Ge4Mo3Zr2 (P21/c, No. 14) / PET-OMat-S (machine-learned potential) / average volume per atom: 16.9 A^3/atom
Nb5B2P (I4/mcm) / hybrid DFT (HSE06) / elastic constant C33: 459.2 GPa / elastic constant C44: 195.1 GPa / νH: 0.210